Computed values

1. a-Si3N4 with 4.3 F/nm² and 4.3 NH/nm², reaction N-H* + Hf(NEtMe)4 → N-Hf(NEtMe)3* + HNEtMe (Hf(NEtMe)4 = tetrakis(ethylmethylamido)hafnium), 1.16 nm² cell, gas at 10 Pa: transition-state theory on ωB97M-V//r2SCAN+rVV10 (remark: r2SCAN+rVV10 missed its lab check on sticking probabilities; crowded by its periodic images; its edge-sharing tetrahedra may be unusually reactive; one patch of a glass that a learned potential made; the slab has a lower form; with estimated vibrations) log10(net TOF / s⁻¹) at 150 °C, without competing reactions 3.5, log10(net TOF / s⁻¹) at 250 °C, without competing reactions 2.1, log10(net TOF / s⁻¹) at 350 °C, without competing reactions 1.1, log10(net TOF / s⁻¹) at 450 °C, without competing reactions 0.4